According to HSE06, Zn2P2S6 (space group P-1) has an E_f of -0.52 eV/atom. At the LDA level, Cu₂LaSi₃Sr₂Zn(312) (space group Cmcm, #63) shows a work function φ of 3.63 eV. According to r2SCAN, W2Mo2C3 (space group Pmn21) has an E_f of -0.05 eV/atom. At the r2SCAN level, the (210) surface of Heusler Cu2TiIn (space group Fm-3m) shows a surface energy σ of 1.67 J/m². According to r2SCAN+rVV10, the (010) face of potassium copper hafnium sulfide (KCuHfS₃) (space group Cmcm, #63) has an IP of 2.02 eV. According to r2SCAN, indium gallium oxide (InGaO₃) (space group Pnma, #62) has a mass per unit volume of 6.27 g cm⁻³, an energy above the convex hull of competing phases of 1 meV per atom and an E_coh per atom of 4.72 eV/atom. At the r2SCAN level, vanadium tungsten carbide (VW₃C₄) (space group P6₃/mmc, #194) shows a volume of 10.0 Å^3/atom. According to r2SCAN, the (10-13) surface of ThOsAlH2 (space group P63/mmc) has a surface energy σ of 1.39 J/m². According to r2SCAN, Cᵢ in tungsten carbide (W₁₈C₁₉) (space group P-6, #174) has a binding energy E_b of one inserted C atom of 1.73 eV, a change in cell volume induced by one extra carbon atom of -5.6 Å3 and a ΔM_tot of the cell on adding one C atom of 0.00 Bohr magnetons. At the r2SCAN level, v(O)[0] in magnesium molybdenum oxide (Mg₄Mo₆O₁₅) (space group Fmm2, #42) (O-rich) shows a ΔE_f of 4.66 eV. At the r2SCAN+U level, ilmenite-type CuO₃V (space group R-3, #148) shows a mass per unit volume of 5.47 g cm⁻³ and an energy above the convex hull of competing phases of 16 meV per atom. According to r2SCAN+rVV10, the (100) surface of Pa2GeO6 (space group Cc) (remark: may be polar) has a surface energy σ of 1.15 J/m². According to r2SCAN+rVV10, As₅BiO₃₀Ta₆ (space group P2, #3) has an E_f of -2.17 eV/atom. According to r2SCAN, π-lutetium orthoborate has a mass per unit volume of 7.39 g cm⁻³, an energy above the convex hull of competing phases of -45 meV per atom and an E_coh per atom of 7.09 eV/atom. In experiments on LuBO3 (phase not stated), the density is 6.9 g/cm³. According to r2SCAN, titanium vanadium silicide (Ti₁₁VSi₆) (space group P-31m, #162) has a bulk modulus K of 151 GPa. At the r2SCAN level, intermetallic TaW₄ (space group I4/mmm, #139) shows a volume of 16.3 Å^3/atom.